Task: estimate the r2SCAN+rVV10 result for the band of the symmetric Si-C stretch of CH3 bonded to Si (mixed with the symmetric Si-O stretch of O bonded to two Si; one mode per cell) at the reacting site before the step O-SiMe3* + Sn(NMe2)4 → O-Sn(NMe2)3* + SiMe3(NMe2) (earlier: SiMe3(NMe2) binds at O-H and loses NMe2 as HNMe2) on hydroxylated (101) face of α-cristobalite SiO2 with 4.9 OH nm⁻² present as single silanols (1.6 nm² supercell) (remark: less sure, as it couples to atoms that were held).
Answer: fraction of the band's vibrational character from the assigned motion 72 %

Q: What does r2SCAN+rVV10 give for the band of the rock of CH3 bonded to Si (mixed with the antisymmetric Si-C stretch of CH3 bonded to Si; the 3rd highest in wavenumber of 3 such; one mode per cell) at the reacting site after the step SiMe2(NMe2)2 → SiMe2(NMe2)* + NMe2* on clean monoclinic HfO2(-111) surface (1.3 nm² supercell) (remark: the product may have lower forms)?
A: The fraction of the band's vibrational character from the assigned motion is 57 %.

Task: estimate the r2SCAN+rVV10 result for the band of the rock of NH2 bonded to Si (mixed with the antisymmetric Si-N stretch of NH bonded to two Si; the 3rd highest in wavenumber of 3 such; one mode per cell) at the reacting site before the step N-H* + N-Hf(NH2)3* → (N)2Hf(NH2)2* + NH3 (earlier: HfCl4 binds at N-H and loses Cl as HCl, then NH3 replaces the grafted group's Cl with NH2, releasing HCl (three times)) on (0001) surface of β-Si3N4 bearing 6.0 NH2 and 6.0 NH per square nanometer (1.5 nm² supercell) (remark: less sure, as it couples to atoms that were held).
Answer: fraction of the band's vibrational character from the assigned motion 61 %

Task: estimate the r2SCAN+rVV10 result for the band of the symmetric Sn-Cl stretch of Cl bonded to Sn (mixed with the motion of the slab's own bonds; 2 modes per cell) at the reacting site after the step SnCl4(g) → SnCl3* + Cl* (at two bonded surface atoms (bare Si and bare Si)) on otherwise H-covered Si(110) (1.3 nm² cell) (remark: the product may have lower forms; less sure, as it couples to atoms that were held).
Answer: fraction of the band's vibrational character from the assigned motion 43 %